First-principles data

formula & symmetry & theory & remark & formation energy referenced to the Pm$\bar{3}$m phases of Ni$_{3}$PtN and Cr$_{3}$PtN [meV per atom] \\
\hline
Cr2 N1 Ni1 Pt1 & No. 123 & RPA@PBEsol & doubtful: it includes the strain energy of another functional's geometry & 11.68 \\